compound & method & energy referenced to the starting point [eV] \\
\hline
SiC: 4H-SiC with 1 N and 1 H added, structure eb4257 & PBEsol & -2.23 \\
GaN: GaN with 2 N added, in charge state +1, structure 2c4e7c & PBEsol & -0.53 \\
Si: silicon with 1 C and 2 N added, and 1 Si removed, structure 59ce4a & r²SCAN & -0.63 \\
HfO2: the (−111) surface of monoclinic HfO2 with 4 H added and 1 O removed, structure 65ca68 & PBEsol & -1.86 \\
ZrO2: monoclinic ZrO2 with 2 C and 1 Y added, and 1 Zr removed, in charge state −1, structure 919958 & PBEsol & -3.54 \\
InP: InP with 1 Be, 1 Mg and 2 H added, and 2 In removed, structure 5a214f & PBEsol & -0.59 \\
TiN: the TiN(001) surface with 1 N, 1 Si and 1 Ti added, structure 87b482 & PBEsol & 0.70 \\
WS2: monolayer WS2 with 3 W removed, structure 896df9 & r²SCAN & 0.11 \\
AlN: AlN with 1 C added, and 1 Al and 2 N removed, in charge state +1, structure acd9c4 & PBEsol & -0.87 \\
BN: monolayer hexagonal BN with 1 B, 1 F and 1 O added, and 2 N removed, structure 790e25 & PBEsol & 0.00 \\